Calculated properties

Within r2SCAN+D3(BJ)+SOC, TaNbSe (P4mm, no. 99) (P4mm order with 54% unlike pairs) is found to have a density of states within about 0.4 eV of the Fermi level of 0.532 states/eV per atom. Within optB86b-vdW, WMo₁₅ (Pm3̄m, no. 221) is found to have a density of states within about 0.4 eV of the Fermi level of 0.661 states/eV per atom. AuGa₂Sb₃As₆ (P3m1, no. 156) was studied in LDA, where its density of states within about 0.4 eV of the Fermi level equals 0.339 states/eV per atom. Within r2SCAN, Ru₃Ir₂PdNi₆ (Pmm2, no. 25) is found to have a density of states within about 0.4 eV of the Fermi level of 1.468 states/eV per atom. Within TASK, Cu₄PbSiS₄Se₂ (Cm, no. 8) is found to have a density of states within about 0.4 eV of the Fermi level of 0.326 states/eV per atom. In₆N₂P₃Sb (Pm, no. 6) (+1% biaxial strain in the (010) plane, other dimensions held) was studied in PBEsol, where its density of states within about 0.4 eV of the Fermi level equals 0.120 states/eV per atom, its energy relative to the unstrained cell equals 2.276 meV/atom and its mean in-plane stress, positive in tension equals 1.689 GPa. Within LDA, TaMoN₂ (P3̄m1, no. 164) is found to have a density of states within about 0.4 eV of the Fermi level of 0.377 states/eV per atom. Within MS1, ZrNbC₂ (P3̄m1, no. 164) is found to have a density of states within about 0.4 eV of the Fermi level of 0.265 states/eV per atom. HgVS₂ (Pmc2₁, no. 26) (spins ferromagnetic) was studied in rVV10, where its density of states within about 0.4 eV of the Fermi level equals 0.467 states/eV per atom, its spin polarisation near the Fermi level equals -28.76 %, its shear modulus (Hill average) equals 15.81 GPa, its Young's modulus (Hill average) equals 42.60 GPa, its largest spin moment on one atom equals 0.550 μB and its Poisson's ratio (Hill average) equals 0.347. Within PBEsol, WTaSi4C6 (P3m1) is found to have a density of states within about 0.4 eV of the Fermi level of 0.308 states/eV per atom. Within vdW-DF-C09, Ta4CoNi3Si4 (Pmm2) is found to have a density of states within about 0.4 eV of the Fermi level of 0.436 states/eV per atom. Hf3VS4Se4 (P-3m1) was studied in PBEsol+SOC, where its density of states within about 0.4 eV of the Fermi level equals 0.293 states/eV per atom, its largest spin moment on one atom equals 1.208 μB and its largest orbital moment on one atom, in size equals 0.014 μB. Pb₃ZnHg₂Te₆ (Cmmm, no. 65) was studied in HSE06, where its density of states within about 0.4 eV of the Fermi level equals 0.264 states/eV per atom. CrPt (P4/mmm, no. 123) (-3% uniaxial strain along [001], other dimensions held) was studied in mBEEF, where its density of states within about 0.4 eV of the Fermi level equals 0.965 states/eV per atom, its largest spin moment on one atom equals 2.760 μB, its energy relative to the unstrained cell equals 15.77 meV/atom and its uniaxial stress, positive in tension equals -12.38 GPa. In experiments on unstrained CrPt (CuAuI type, P4/mmm), the ordered moment is 2.24 μB (for Cr, 300 K, atomically ordered). Within r2SCAN-L, La₂CoIr₃B₄C₂ (C222, no. 21) is found to have a density of states within about 0.4 eV of the Fermi level of 0.568 states/eV per atom. Within HSE06, YTiZr6Cu4 (I4mm) is found to have a density of states within about 0.4 eV of the Fermi level of 0.473 states/eV per atom. Within PBEsol, Co₅CuAl₆ (Cmmm, no. 65) is found to have a density of states within about 0.4 eV of the Fermi level of 0.545 states/eV per atom, a spin polarisation near the Fermi level of 6.17 %, a shear modulus (Hill average) of 78.62 GPa, a Young's modulus (Hill average) of 205.6 GPa, a largest spin moment on one atom of 0.220 μB and a Poisson's ratio (Hill average) of 0.308. Ru₄PtNi (Pm, no. 6) was studied in r2SCAN, where its density of states within about 0.4 eV of the Fermi level equals 1.130 states/eV per atom. Within PBEsol, Ni₅In₂ (Cccm, no. 66) (-1.5% biaxial strain in the (001) plane) is found to have a density of states within about 0.4 eV of the Fermi level of 0.960 states/eV per atom, an energy relative to the unstrained cell of 4.778 meV/atom and a mean in-plane stress, positive in tension of -4.045 GPa. Fe₃Pd₅ (Cmmm, no. 65) (no spin) was studied in PBEsol+SOC, where its density of states within about 0.4 eV of the Fermi level equals 2.188 states/eV per atom. Within r2SCAN, PdNi5Te6Se2 (R3m) (at 2 GPa) is found to have a density of states within about 0.4 eV of the Fermi level of 0.572 states/eV per atom. Within BEEF-vdW, Pd₃AuSn₂Sb₆ (R3̄, no. 148) is found to have a density of states within about 0.4 eV of the Fermi level of 0.496 states/eV per atom. Within LAK, Hf₃ZrSe₈ (Pmmm, no. 47) is found to have a density of states within about 0.4 eV of the Fermi level of 0.243 states/eV per atom. La₂SbSe (R3̄m, no. 166) was studied in r2SCAN, where its density of states within about 0.4 eV of the Fermi level equals 0.446 states/eV per atom. Within r2SCAN, Ti₂NbMoCo₄Al₄ (Cm, no. 8) is found to have a density of states within about 0.4 eV of the Fermi level of 0.631 states/eV per atom. Within PBEsol, Hg₂GeSiAs₄ (P1, no. 1) is found to have a density of states within about 0.4 eV of the Fermi level of 0.236 states/eV per atom. Cd₃Y₄Fe₂ (P2/m, no. 10) (spins ferromagnetic) was studied in r2SCAN, where its density of states within about 0.4 eV of the Fermi level equals 0.682 states/eV per atom, its spin polarisation near the Fermi level equals -11.40 % and its largest spin moment on one atom equals 2.137 μB. Y₄RuNi₃ (I4/mmm, no. 139) (-0.75% biaxial strain in the (001) plane) was studied in PBEsol, where its density of states within about 0.4 eV of the Fermi level equals 0.598 states/eV per atom, its energy relative to the unstrained cell equals 1.127 meV/atom and its mean in-plane stress, positive in tension equals -1.254 GPa. Within GFN1-xTB (tight binding), GeSi₄C₂ (R3m, no. 160) (+1.5% biaxial strain in the (0001) plane, other dimensions held) is found to have a density of states within about 0.4 eV of the Fermi level of 0.158 states/eV per atom. AlB₅N₃Sb₃ (Amm2, no. 38) was studied in LDA (remark: doubtful), where its density of states within about 0.4 eV of the Fermi level equals 0.260 states/eV per atom. HfMn₂Cu₃ (P4/mmm, no. 123) (on the lattice of HfMn2Zn3) was studied in PBEsol, where its density of states within about 0.4 eV of the Fermi level equals 0.947 states/eV per atom and its largest spin moment on one atom equals 3.585 μB. Within SG4, Ru₆Zn₅P (Immm, no. 71) is found to have a density of states within about 0.4 eV of the Fermi level of 1.047 states/eV per atom.